## (001)-oriented m-Hf₀.₅Zr₀.₅O₂ (P21/c) between two iridium (110) electrodes shorted to each other, 8 cation planes thick, ordered alloy, clamped to the polar phase's lattice, twofold axis a along the polar phase's long axis, fcc Ir strained to fit the film, abrupt single-domain model, at the narrower of its two interfaces
r2SCAN+rVV10 results
remark: not checked against measurements
Zr(film)–Ir(electrode) contacts per unit interface area: 7.6 per nm²
closest Zr(film)···Ir(electrode) contact: 3.04 Å
mean contact distance between the film's zirconium and the electrode's iridium atoms: 3.25 Å